Computed values

MACE-MPA-0 (machine-learned potential) predicts that a (010) slab of AlGaInAs3 (space group Imm2, orthorhombic) (8.3 Å film) has a surface energy of 0.52 J/m2.
DFT-PBE gives a (110) slab of WGeSi (space group I4mm, tetragonal) (4.6 Å film) a surface energy of 1.86 J/m2.
In the lab, Mg (P63/mmc) shows a mean surface energy of 0.79 J/m². DFT-PBEsol gives a (10-10) slab of α-Mg (11.0 Å film) a surface energy of 0.67 J/m2.
DFT-r2SCAN gives a (11-20) slab of HgPbS2 (space group R3m, rhombohedral) (8.2 Å film) a surface energy of 0.22 J/m2.
MACE-MPA-0 (machine-learned potential) gives a (10-10) slab of Ta2HfC3 (space group P-3m1, trigonal) (8.3 Å film) a surface energy of 3.39 J/m2.
PBE+D3(BJ) predicts that the (10-10) surface of Au5CuSn6 (space group P-3m1) (7.5 Å film) (remark: doubtful: it includes the strain energy of another functional's geometry) has a surface energy of 1.03 J/m2.
PET-OMAD-S+D3(BJ) (machine-learned potential) gives a (001) slab of Mo2WSi6 (space group C222, orthorhombic) (13.2 Å film) a surface energy of 2.74 J/m2.
DFT-PBEsol predicts that a (11-20) slab of MoHfN2 (space group P-6m2, hexagonal) (7.2 Å film) has a surface energy of 1.39 J/m2.
MACE-MPA-0+D3(BJ) (machine-learned potential) predicts that a (11-20) slab of ordered Mg0.5Hg0.5O (space group P3m1, trigonal) (10.1 Å film) has a surface energy of 0.59 J/m2.
PET-OMat-S (machine-learned potential) gives the (100) surface of Ag2CuSn (space group Pmn21) (4.6 Å film) a surface energy of 0.61 J/m2.
DFT-PBEsol gives a (100) slab of CuLiO2 (space group C2/m, monoclinic) (7.5 Å film) a surface energy of 0.25 J/m2.
DFT-PBEsol gives the (11-20) surface of WMoC (space group P3m1) (6.1 Å film) a surface energy of 3.52 J/m2.
PET-OMat-S (machine-learned potential) predicts that the (11-20) surface of Ce2NAs (space group R-3m) (5.6 Å film) has a surface energy of 0.85 J/m2.
DFT-PBEsol gives a (101) slab of tetragonal Ni2BaAs2 (space group I4/mmm, tetragonal) (11.5 Å film) a surface energy of 0.79 J/m2.
DFT-PBEsol gives a (001) slab of K2NiF4-type PbBa2O4 (13.3 Å film) a surface energy of 0.60 J/m2.
DFT-PBE predicts that a (10-10) slab of AuNi (space group R-3m, rhombohedral) (4.1 Å film) has a surface energy of 1.10 J/m2.
SevenNet-0 (machine-learned potential) gives a (010) slab of Ga4InPSb4 (space group Cm, monoclinic) (6.4 Å film) a surface energy of 0.36 J/m2.
PET-MAD-S 1.6+D3(BJ) (machine-learned potential) gives the (11-20) surface of CsNaF2 (space group R-3m) (9.5 Å film) a surface energy of 0.34 J/m2.
DFT-r2SCAN predicts that the (110) surface of NbRu2Al (space group Fm-3m) (6.6 Å film) (remark: doubtful: it includes the strain energy of another functional's geometry) has a surface energy of 2.77 J/m2.
DFT-PBE gives the (010) surface of MgSn2O3 (space group P21/m) (8.0 Å film) a surface energy of 0.57 J/m2.
PET-MAD-S 1.6 (machine-learned potential) gives a (010) slab of VNbP2 (space group Imm2, orthorhombic) (4.9 Å film) a surface energy of 2.84 J/m2.
DFT-r2SCAN gives a (311) slab of Cu2Co (space group Fm-3m, cubic) (6.6 Å film) (remark: doubtful: it includes the strain energy of another functional's geometry) a surface energy of -0.06 J/m2.
DFT-PBEsol predicts that a (110) slab of Al2CuCo (space group P4/mmm, tetragonal) (12.2 Å film) (remark: doubtful: it includes the strain energy of another functional's geometry) has a surface energy of 1.81 J/m2.
EAM (force field) predicts that the (010) surface of CuAl3 (space group R-3m) (7.0 Å film) has a surface energy of 1.18 J/m2.
DFT-PBE predicts that a (110) slab of Au4V (space group I4/m, tetragonal) (13.8 Å film) has a surface energy of 1.04 J/m2.
DFT-PBEsol predicts that a (10-10) slab of wurtzite AlN (10.8 Å film) has a surface energy of 2.31 J/m2.
DFT-PBEsol predicts that a (100) slab of Al4Ag3 (space group C2/m, monoclinic) (17.2 Å film) has a surface energy of 1.17 J/m2.
DFT-PBEsol gives the (010) surface of NaCd (space group Pmmn) (7.8 Å film) a surface energy of 0.33 J/m2.
DFT-r2SCAN gives a (100) slab of VTiO4 (space group Pmn21, orthorhombic) (7.3 Å film) (remark: doubtful: it includes the strain energy of another functional's geometry) a surface energy of 1.53 J/m2.
DFT-PBE gives the (010) surface of NbSn2 (space group Fddd) (5.0 Å film) a surface energy of 0.99 J/m2.
PW91 predicts that a (10-10) slab of CrTiSb2 (space group P-3m1, trigonal) (14.0 Å film) (remark: doubtful: it includes the strain energy of another functional's geometry) has a surface energy of 1.03 J/m2.
DFT-PBEsol gives a (100) slab of NiPtSi2 (space group Pmn21, orthorhombic) (7.0 Å film) a surface energy of 1.87 J/m2.